r2SCAN+rVV10 gives sodium thallium bromide (Na3TlBr4) [No. 47] a fraction of thallium s states at the valence band edge of 36 %. r2SCAN+rVV10 predicts that cesium thallium bromide (CsTlBr3) [No. 225] has a fraction of thallium s states at the valence band edge of 33 %. r2SCAN predicts that TlSbO3 [No. 227] has a fraction of thallium s states at the valence band edge of 43 %. r2SCAN+rVV10 predicts that thallium iron bromide (TlFeBr4) [No. 52] has a fraction of thallium s states at the valence band edge of 17 %. r2SCAN+rVV10 gives potassium thallium bromide (K3TlBr4) [No. 221] a fraction of thallium s states at the valence band edge of 36 %.